DFT results

## TiCu2Cs2GeO6 [P2/c, #13]
HSE06, intrinsic part, bands filled at 300 K results
spin Hall conductivity σSH from the HSE06 hybrid functional: 1 ħ/e S/cm
collinear spin Hall conductivity from HSE06 with spins parallel to the spin current: 0 ħ/e S/cm